A Si atom (bonded to 4 Si at 2.35 to 2.42 Å; 2.3 Å from the defect's centre; 7.8 Å into the Si from the other interface) at a Si vacancy (charge -1; spin moment 1 μB; 9.3 Å into the Si from the interface) in a stack of Si3N4-covered Si(001) was studied in PBEsol ΔSCF on HSE06 geometries (remark: atoms' shifts narrowly missed their lab check; one small model of the interface; the frozen core made Si's shifts 12% too large in test molecules), where its initial-state (IS) core-level shift ΔEIS of Si 2p, with the mean binding energy inside the defect-free silicon taken as zero equals -0.22 eV and its ΔBE(Si 2p), final-state term, w.r.t. mean line inside defect-free Si equals -0.10 eV.

Within PBEsol on r2SCAN geometries, vacancy-mediated migration of Nb in cubic PtAl2 (Fm-3m, no. 225) (on Al's site, paired with a vacancy of Al) (remark: the same calculation in r2SCAN missed its lab check) is found to have an activation energy of diffusion at a fixed vacancy concentration of 1.06 eV.

Within DFT (r2SCAN), an O atom (bonded to 3 Zn at 1.84 to 1.87 Å) in amorphous gallium-zinc oxide (1:2 Ga:Zn) (defect-free, quenched sample 3) (remark: such values missed their lab check; a learned potential made the glass) is found to have a ¹⁷O quadrupole coupling C_Q (eQV_zz/h) of 4.87 MHz and an asymmetry parameter η of the electric field gradient tensor of 0.29.

An O atom (bonded to 2 In and 2 Zn; 3.16 Å from the defect) at an O vacancy with one H 3.7 Å away (charge -1; as H on metal; the missing O was bonded to 3 In; the metals nearest to the vacant site are In at 1.9 Å, In at 2.0 Å, In at 2.4 Å, In at 2.7 Å and Zn at 4.0 Å) in amorphous In-Zn oxide (In:Zn = 5:1) was studied in LAK on r2SCAN geometries (remark: such values missed their lab check; a learned potential made the glass; the structure isn't a minimum in HSE06; it may ionize in a larger cell; metals trap two of the electrons, and in HSE06 such forms are almost never as stable as charge +1), where its ¹⁷O quadrupole coupling C_Q (eQV_zz/h) equals -2.36 MHz.

The recoil ejection of HfF from the surface of a-HfO2, initially bare, with O swapped for 2 F at 7.5 nm⁻² (kick along the outward normal to the group HfF as a whole, which has 6 Hf-F bonds to the surface and whose Hf lies 1.82 Å below the highest atom, 1.19 nm² cell at 0 K, one trajectory after a recoil of 8.571 eV, the departing fragment being the kicked atoms with any ligands that hung on them, less any that have broken away) was studied in r2SCAN molecular dynamics (remark: may be off, as the trajectory didn't conserve energy well; a learned potential made the glass), where its inward force on the departing fragment at 20.04 fs equals 4.90 eV/Å, its inward force on the departing fragment at 41.04 fs equals 6.32 eV/Å, its inward force on the departing fragment at 69.59 fs equals 3.61 eV/Å, its inward force on the departing fragment at 119.34 fs equals 0.32 eV/Å, its inward force on the departing fragment at 179.34 fs equals -0.26 eV/Å and its inward force on the departing fragment at 248.34 fs equals 1.95 eV/Å.

the gas-phase dissociation ZnMe(OAc) → Zn(OAc) + CH3 was studied in CCSD(T)//ωB97X-D3(BJ) (remark: not checked against measurements), where its ΔE_diss(0 K) equals 3.22 eV.

Within DFT (LDA), polar orthorhombic (Pca21) ZrO2 with Ge on 3.12% of the cation sites and Ti on 3.12% of the cation sites (stress-free, one quasi-random Zr30GeTiO64 cell, uniform polarization reversal through the tetragonal structure) (remark: not checked against measurements) is found to have a polarization switching barrier of 28.2 meV per formula unit, a reaction energy of polarization switching, E_final − E_initial, without dopant rearrangement of 3.3 meV per formula unit and a spontaneous polarisation along c, taken as half the switched charge of 52.4 μC/cm2.

amorphous Ru30Ta45N25 (a-Ru30Ta45N25) (melt-quenched) was studied in DFT (PBEsol) (remark: a learned potential made the glass), where its separation of the closest pair of N atoms equals 2.43 angstrom, its shortest N–Ru distance equals 1.95 angstrom, its shortest N–Ta distance equals 1.96 angstrom, its separation of the closest pair of Ru atoms equals 2.45 angstrom, its shortest Ru–Ta distance equals 2.38 angstrom and its separation of the closest pair of Ta atoms equals 2.63 angstrom.

Cl2 adsorbed on hydroxylated wurtzite ZnO(0001), with 5.6 bridging OH per nm² (coverage 0.92 per nm², intact) was studied in rev-vdW-DF2//r2SCAN+rVV10 (remark: not checked against measurements; partly dissociated, with a bond stretched by over 18%; the slab has an unscreened polarization field; at best metastable, as a reacted form is lower in r2SCAN+rVV10; a bond of the surface opens), where its adsorbate binding energy Eb (more negative = stronger binding) equals -1.06 eV.

the attack of aqueous OH⁻ that breaks the Si–Si bond of the Si cluster model SiF3-SiF3 (3 further explicit waters, etchant at 1 mol/L, associative path) was studied in r2SCAN-D4/SMD//B3LYP-D4 (remark: this method missed its lab check), where its largest free energy barrier at 25 °C measured from the reactants or any preceding minimum equals 49.1 kJ/mol and its log₁₀(k_TST/s⁻¹) per bond (25 °C, [etchant] = 1 M) equals 4.2.

the reaction CH3CHCH2* → CH2CHCH2* + H* on Ir(100) was studied in rev-vdW-DF2 (remark: not checked against measurements), where its reaction energy with each species adsorbed separately equals -0.56 eV.

the aqueous ligand exchange reaction [TiO(OH)4]²⁻ + C6H6O → [TiO(C6H5O)(OH)3]²⁻ + H2O (ligand, in any protonation state: phenolate) was studied in PBE0-D3(BJ)/SMD//B3LYP-D4 with no outer waters (remark: not checked against measurements, and ωB97M-V/SMD's mean absolute error on binding constants is 9.3 log units), where its base-10 logarithm of the equilibrium constant at 25 °C equals 3.2.